First-principles data

| formula | space group | theory | energy released on reacting with solid Si [eV per Si atom] | mass of Si taken up in step 1 relative to initial sample mass [%] |
|---|---|---|---|---|
| YbTaO4 | P2/c | r2SCAN meta-GGA | 1.52 | 2.0 |